| Crystal | Symmetry | System | Method | Remark | Result |
|---|---|---|---|---|---|
| La2SeF2Cl2 | R-3m | +2.4% uniaxial strain along [1-100], other dimensions held | PET-MAD-S 1.6+D3(BJ) (machine-learned potential) | - | lowest optical phonon at the zone centre (negative if imaginary) 49.43 cm⁻¹ |
| NaLiSnO3 | C2 | - | SevenNet-0 (machine-learned potential) | - | elastic Debye temperature 351.9 K |
| ordered Sc0.625Al0.375N | R-3m | - | PET-MAD-S 1.6 (machine-learned potential) | - | volume 10.1 Å³/atom |
| Ga5PBi3Sb | R3m | - | HSE | - | formation energy -0.10 eV/atom |
| TiSiC2 | R3m | - | DFT-LDA | without LO-TO splitting | highest zone-center phonon 829 cm-1 |
| Ni5Cu | P4/mmm | on the lattice of Ni5Ag | GGA-PBEsol | - | magnetic moment 0.49 μB/atom |
| Cs2MgH4 | I4/mmm | - | DSH | - | calculated band gap 5.33 eV |
| AgAl2Te3I | Cm | - | GGA-PBEsol | - | calculated band gap 1.12 eV |